Computed values

We ran DFT-PBE on a (010)-cut slab of ordered Sc₀.₅In₀.₅N (thickness ≈ 8 Å, indexed as {110} in the underlying cubic cell, Ga substituted for the outermost Sc) and found that its work function φ is 4.86 eV.